First-principles data

Calculations on a Zn atom (bonded to 4 O at 1.93 to 2.03 Å) (the higher in coupling of 2 such) in a-InGaZnO₄ (defect-free, quenched sample 8) with r²SCAN (remark: such values missed their lab check; a learned potential made the glass) yield a quadrupole coupling C_Q of ⁶⁷Zn of 16.7 MHz and a field-gradient asymmetry η of 0.39.